GeC (P-6m2, #187); AM05 (remark: doubtful: it includes the strain energy of another functional's geometry); energy per atom referenced to the Pm structure 812.7 meV/atom